We ran DD-RSH-CAM on YGaO2S [P4mm] and found that its calculated smallest direct gap is 4.057 eV.
When NbZrCGe [P-6m2] is calculated with MACE-MPA-0 (machine-learned potential), the volume is 15.4 Å³/atom.
We ran RPA@r2SCAN on Al3Te2Se [C2/m] (remark: doubtful: the cell and its end members may not have kept one structure) and found that its energy of mixing from AlTe and AlSe in the Fm-3m structure is 19.34 meV/atom.
When Ba2N2Br [C2/c] is calculated with PET-OMat-S (machine-learned potential) (remark: without LO-TO splitting), the highest zone-center phonon is 1284 cm-1.